{"formula": "Mo2Se2TeS", "case": "sheet", "xc": "DFT (PBE)", "lattice constant a [Å]": 6.588, "lattice constant b [Å]": 6.853, "height between the outermost atoms [Å]": 3.794}